First-principles data

At the revPBE+D3(BJ) level, Sb2STe2 (space group R3m) (remark: doubtful: the gap is so narrow that the bands may be inverted) shows a m_h* (harmonic average over directions) of 0.071 m_0.

According to DFT (PBE), CuAlW2O8 (space group P2) (remark: doubtful) has a m_h* (harmonic average over directions) of 1.958 m_0.

At the DFT (PBEsol) level, Ti2N2O (space group Cmc2_1) (+1.5% uniaxial strain along [100]) (remark: doubtful) shows a m_h* (harmonic average over directions) of 1.985 m_0.

According to AM05, the silver aluminum sulfide AgAlS2 (space group P3m1) (+1% uniaxial strain along [1-100]) (remark: doubtful) has a m_h* (harmonic average over directions) of 0.709 m_0.